When the reaction HexSH → C6H13S* + H* (by S-H scission, opening one of the surface's Si-O bonds; HexSH = hexanethiol) on amorphous SiO2 surface with an OH density of 4.1 nm⁻² (1.45 nm² cell) is calculated with r²SCAN+rVV10 (remark: one patch of a glass that a learned potential made; the saddle covers only part of the step; the slab has a lower form), the Bader charge of the reacting Si atom at the transition state is 3.25 e, the Bader charge of the reacting O atom at the transition state is -1.56 e, the Bader charge of the reacting S atom at the transition state is -0.62 e and the Bader charge of the reacting H atom at the transition state is 0.48 e.
When an In atom (bonded to 5 O; 3.32 Å from the defect) at interstitial H (charge -1; as H on metal; nearest metals In at 1.8 Å, In at 1.8 Å, In at 3.2 Å, In at 3.3 Å and In at 3.5 Å) in amorphous In-Ga-Zn-O (In:Ga:Zn = 10:1:1) is calculated with DFT (r2SCAN) (remark: such values missed their lab check, which had only other elements; a learned potential made the glass; usually not the lowest form at this charge; includes a lasting rearrangement of the glass; the sign means little, as η is near 1), the quadrupole coupling C_Q of ¹¹⁵In is -159 MHz and the field-gradient asymmetry η is 0.90.
We ran DFT (r2SCAN) on zinc-blende InAs and found that its distance from As to In (the 4 nearest In) is 2.65 Å.
We ran r²SCAN + Boltzmann transport with a constant mean free path on Ca2Cu6P5 (I4/mmm) (r2SCAN structure) (remark: this method missed its lab check) and found that its ordinary weak-field Hall coefficient at 295 K (negative if electron-like) (field along a) is 12.6 ×10⁻¹⁰ m³/C, its ordinary weak-field Hall coefficient at 295 K (negative if electron-like) (field along c) is 0.120 ×10⁻¹⁰ m³/C and its ordinary weak-field Hall coefficient at 295 K (negative if electron-like) (averaged over directions) is 8.42 ×10⁻¹⁰ m³/C.
We ran harmonic transition-state theory on RPBE//rev-vdW-DF2 on the reaction Si2H6* → SiH3SiH2* + H* on Ni/Si-terminated NiSi(111) precovered with 1.9 acac per nm² (1.54 nm² cell, acac: acetylacetonate) (remark: getting through the layer probably has a higher barrier; no saddle, as the path falls straight to the products; the reactant is unbound in this method, so this means little) and found that its log10 of the forward rate constant in s⁻¹ (200 °C) is 6.7, its log10 of the forward rate constant in s⁻¹ (300 °C) is 7.5 and its log10 of the forward rate constant in s⁻¹ (400 °C) is 8.0.
We ran hybrid DFT (HSE06) on O vacancy in the vicinity of the a-SiO2/a-HfO2 interface (3.1 Å into the amorphous SiO2 from interface 1, at a site bonded to 2 Si) (remark: one site in one model; shallow levels aren't counted) and found that its stable charge with the Fermi level at the VBM of amorphous HfO2 is 2 e and its stable charge with the Fermi level at the CBM of amorphous HfO2 is -2 e.
We ran hybrid DFT (HSE06) on Cr adatom on free-standing monolayer 2H-WS2 (remark: such sites, shapes and spins missed their lab check) and found that its height of the Cr atom above the sheet's outer atomic plane (charge 0) is 1.84 Å and its Bader charge of the Cr atom (charge 0) is 0.53 e.
We ran PBEsol ΔSCF on r²SCAN+rVV10 geometries on a Cl atom (bonded to Si; one of 2 alike) of intact adsorbed SiHCl3 on Si(100)-(2×1) slab with one NH2 at the same end of every dimer in a row and one H at the opposite end (coverage 0.85 per nm²) (remark: not checked against measurements) and found that its core-level Cl 2p3/2 binding-energy shift (relative to Cl bonded to Si in gaseous SiHCl3) is -2.82 eV.
We ran optB88-vdW//rev-vdW-DF2 on the decomposition of adsorbed MoF4 to adsorbed MoF3 and adsorbed F on the silicon-terminated (10-11) face of hexagonal MoSi2 (remark: the same calculation in rev-vdW-DF2 missed its lab check; the surface itself rearranges) and found that its activation barrier from the adsorbed reactant is 0.39 eV.
We ran LAK + Landauer transport on Cl on the Al site at the Σ5 (310)[001] symmetric tilt grain boundary of L1_2 Al3Sc (0.95 solute atoms per nm²) (remark: the same calculation in r2SCAN missed its lab check on pure metals' clean boundaries; may not be converged) and found that its specific resistance added to the clean boundary's is -0.010 fΩ m², its specific resistance is 1.80 fΩ m², its mean electron reflection probability is 50.9 % and its Landauer conductance per area is 0.2835 ×10¹⁵ S/m².
When a Zn atom (bonded to 4 O at 1.92 to 2.02 Å) (the lower in coupling of 2 such) in amorphous Ga-Zn oxide (Ga:Zn = 1:2) (defect-free, quenched sample 1) is calculated with r²SCAN with semicore states (remark: such values missed their lab check; a learned potential made the glass), the quadrupole coupling C_Q of ⁶⁷Zn is -14.3 MHz.
We ran RPBE on Cl solute at the CSL-matched Rh(111)‖Ti(0001) interface (one solute atom per 1.00 nm², matched at 16:13 surface cells, rotated by 13.9°, Ti strained by 1.6% and 1.6%) (remark: the same calculation in r2SCAN missed its lab check; an idealized interface, with no sites tried inside the Ti; a lower, rearranged form isn't counted; the conductor would break within itself first) and found that its Rice-Wang change in the work of separation per solute atom (negative if embrittling) (solute on the Rh fracture surface) is -3.96 eV.
When the gas-phase reaction BMe2(NSi2H6) → BMe2 + NSi2H6 (NSi2H6: disilylamido) is calculated with PBE0-D3(BJ) (remark: not checked against measurements), the bond dissociation enthalpy at 298 K is 546.1 kJ/mol and the reaction entropy at 298 K and 1 bar is 210 J/(mol K).
We ran DFT-PBEsol on the band of the bend of OH bonded to two Al (the highest in wavenumber of 6 such; one mode per cell) on a-Al2O3 (7.2 OH/nm²) (1.1 nm² cell) (remark: not checked against measurements; one small patch, and a learned potential made the glass; rough, from few k-points) and found that its infrared intensity (per cell, summed over both in-plane directions) is 64 km/mol.
We ran HSE06 on r²SCAN geometries on an O atom (bonded to 2 In and 2 Zn; 3.41 Å from the defect) at interstitial H (charge -1; as H on metal; nearest metals Zn at 1.7 Å, In at 1.9 Å, Zn at 2.6 Å, Zn at 2.8 Å and Zn at 3.2 Å) in amorphous In-Zn-O with In:Zn = 1:3 (remark: such values missed their lab check; a learned potential made the glass; usually not the lowest form at this charge) and found that its quadrupole coupling C_Q of ¹⁷O is 2.28 MHz.
We ran scalar-relativistic CCSD(T) on a free pair of neutral beryllium and fluorine atoms (lowest electronic state found, head-on collision, by centre-of-mass energy) (remark: not checked against measurements) and found that its distance of closest approach (at 1 eV) is 0.970 Å, its distance of closest approach (at 3 eV) is 0.936 Å, its distance of closest approach (at 10 eV) is 0.853 Å, its distance of closest approach (at 30 eV) is 0.727 Å, its distance of closest approach (at 100 eV) is 0.538 Å and its distance of closest approach (at 300 eV) is 0.3344 Å.
When gaseous CH2I (name: iodomethyl radical) is calculated with ωB97M-V without VV10//ωB97X-D3(BJ) (remark: not checked against measurements), the mean static electronic polarizability is 7.16 Å³.
We ran TASK on r²SCAN geometries on In2O3 (cubic, Ia-3) with 4.17% Cl occupancy of the O sublattice (1.9×10²¹ cm⁻³) (periodic array of neutral dopants, at the undoped r2SCAN lattice, no spin-orbit coupling) (remark: not checked against measurements) and found that its shift on doping of the lowest level into which the valence band edge splits is -0.102 eV, its spectral weight of the lowest level into which the valence band edge splits is 17 %, its shift on doping of the second-lowest level into which the valence band edge splits is -0.042 eV and its spectral weight of the second-lowest level into which the valence band edge splits is 74 %.
We ran CCSD(T)//PBE0-D3(BJ) on the gas-phase reaction ZrEtCl3 → ZrHCl3 + C2H4 (remark: not checked against measurements) and found that its reaction enthalpy at 298 K is 136.3 kJ/mol.
When cubic BN (F-43m, #216) (in tension along [100], other stresses relaxed) is calculated with DFT (r2SCAN) (remark: not checked against measurements; approximate; only a few wavevectors were tested), the true stress at the first instability (an elastic one) is 155.7 GPa and the engineering tensile strain at the first instability is 25.2 %.
When CHCHCCHCHO* + O* -> CCHCCHCHO* + OH* on Ru (0001) is calculated with harmonic transition-state theory on r²SCAN+rVV10//rev-vdW-DF2 (remark: the same calculation in rev-vdW-DF2 missed its lab check on barriers), the log10 of the forward rate constant in s⁻¹ (200 °C, per site at unit coverages) is -2.6, the log10 of the forward rate constant in s⁻¹ (300 °C, per site at unit coverages) is 0.3, the log10 of the forward rate constant in s⁻¹ (400 °C, per site at unit coverages) is 2.3 and the log10 of the backward rate constant in s⁻¹ (300 °C, per site at unit coverages) is 4.5.
When the reaction MoCl5 → MoCl4* + Cl* at a full inhibitor layer of benzotriazole (bound by benzotriazole → C6H5N3*; 2.0 per nm²), less one molecule per cell, on clean Mo(110) (1.54 nm² cell) is calculated with optB88-vdW//r²SCAN+rVV10 (remark: not checked against measurements; other bonds change too), the reaction energy (from the separated reactants to the adsorbed products) is -6.61 eV.
We ran B3LYP-D4/C-PCM on the first transition state in the aqueous cleavage of the Si-N bond of SiCl(OH)2-NHSiH3 (a cluster model of nitride with leftover Cl) by HF with H3O⁺ (3 further explicit waters, etchant at 1 mol/L, its parts already together, associative path; at this point: Si-F forms) and found that its Si-N distance (bond to the leaving group) is 1.854 Å, its magnitude of the imaginary frequency is 150 cm-1, its Si-F distance (forming bond) is 2.480 Å and its angle between the forming bond and the bond to the leaving group is 174 degrees.
When an isolated pair of neutral In atoms (lowest electronic state found, spin-unrestricted) is calculated with scalar-relativistic PBE0 (remark: unlike r2SCAN's), the net number of unpaired spins (0.5 Å apart) is 2.
When the fluorine-hydrogen pair (F_O–H_i) in cubic Y2O3 (Ia-3, #206) (in its lowest form at each charge) is calculated with DD-r²SCAN (remark: not checked against measurements), the lowest principal value of the elastic dipole (positive if it expands the crystal) (charge 0) is 2.8 eV, the middle principal value of the elastic dipole (positive if it expands the crystal) (charge 0) is 3.4 eV and the highest principal value of the elastic dipole (positive if it expands the crystal) (charge 0) is 4.7 eV.
When intralayer interstitial Ni in free-standing monolayer MoS2 (2H phase) is calculated with hybrid DFT (HSE06) (remark: the same atoms are lower as another defect; a hybrid suits the metal reservoir poorly; not checked against measurements), the formation energy when neutral (from fcc Ni) is 6.96 eV.
We ran r²SCAN+rVV10//rev-vdW-DF2 on CH3F adsorbed on Al-terminated Al3Ti(110) (remark: the same calculation in rev-vdW-DF2 missed its lab check) and found that its adsorption energy (negative if bound) is -0.28 eV and its formation energy (against CH4(g), HF(g) and H2(g)) is 0.92 eV.
When an O atom (bonded to 2 In and 1 Ga; 3.80 Å from the defect) at an O vacancy holding one H (charge -1; as H on metal; the missing O was bonded to 2 In and 1 Zn; nearest metals Ga at 1.1 Å, Zn at 1.8 Å, Zn at 2.0 Å, In at 3.3 Å and Zn at 3.4 Å) in amorphous In-Ga-Zn-O (In:Ga:Zn = 3:1:1) is calculated with HSE06 on r²SCAN geometries (remark: such values missed their lab check; a learned potential made the glass; it may ionize in a larger cell; metals trap two of the electrons, and in HSE06 such forms are almost never as stable as charge +1), the quadrupole coupling C_Q of ¹⁷O is 3.11 MHz.
We ran r²SCAN-D4//PBE0-D3(BJ) on the gas-phase reaction ScMe3 + H2O → ScMe2(OH) + CH4 (remark: not checked against measurements; the reactants first form a complex; the barrier from the reactants' complex may be much higher) and found that its activation enthalpy at 298 K (one step, from separated reactants) is -105.8 kJ/mol.
When the reaction C2H5S* → C2H5* + S* at a full inhibitor layer of ethanethiol (bound by EtSH → C2H5S* + ½ H2; 6.1 per nm²) on clean W(110) (1.48 nm² cell) is calculated with RPBE//r²SCAN+rVV10 (remark: r2SCAN+rVV10 missed its lab check on layers' densities and losses; other bonds change too), the activation barrier is 0.83 eV.
When S on Se's site in GeAsSe (Pnna) (with the pure elements as reservoirs) is calculated with hybrid DFT (HSE06) (remark: not checked against measurements), the formation energy with Fermi level in mid gap is -0.12 eV, the most stable charge with Fermi level in mid gap is 0.00 e and the formation energy with Fermi level at valence band top (charge 0) is -0.12 eV.
When the reaction PH3(g) → PH2* + H* (dissociative adsorption) at the two atoms of one dimer (bare Si and bare Si) on clean Si(001)-(2×1) with a subsurface Sb atom under the reaction site (2.36 nm² cell) is calculated with r²SCAN+rVV10, the P-Si distance at the transition state (a bond that the reaction forms) is 2.28 Å, the H-Si distance at the transition state (a bond that the reaction forms) is 1.98 Å, the P-H distance at the transition state (a bond that the reaction breaks) is 1.60 Å and the lower bound on the transition state's imaginary frequency is 915 cm-1.